DFT results

amorphous InGaZnO4 quenched at 270 K/ps, O atom (bonded to 1 In and 2 Ga; to 1 In, 2 Ga and 1 Zn without the defect; 2.37 Å from the defect) at interstitial H (charge -1; as a hydroxyl; nearest metals Ga at 2.3 Å, Ga at 2.3 Å, Zn at 2.4 Å, Zn at 2.5 Å and In at 3.2 Å)
functional: HSE06 on r2SCAN geometries
remark: such values missed their lab check; a learned potential made the glass; metals trap two of the electrons, and in HSE06 such forms are almost never as stable as charge +1; includes a lasting rearrangement of the glass
electric quadrupole coupling constant C_Q of the O-17 nucleus: 3.84 MHz